DFT results

| formula | system | functional | shortest adsorbate–surface Cl–Pt distance [Å] |
|---|---|---|---|
| atomic Cl adsorbed on bare Pt(111) | coverage 0.94 per nm² | rev-vdW-DF2 | 2.48 |